Simulation summary

the coincidence interface of Mo(110) with Ti-terminated TiN(111), matched at 14:13 surface cells, rotated by 0.8°, TiN strained by 0.2% and -2.7% / RPBE (remark: not checked against measurements; an idealized interface) / work of cleaving inside the Mo, leaving its interfacial layer attached 5.29 J/m²
coincidence interface of Mo(110) with N-terminated WC-type TaN(0001), commensurate 15:14 interface supercell, rotated 0.4°, TaN strained 1.4%/-0.7% / PBEsol (remark: not checked against measurements; an idealized interface) / work of cleaving inside the Mo, leaving its interfacial layer attached 6.15 J/m²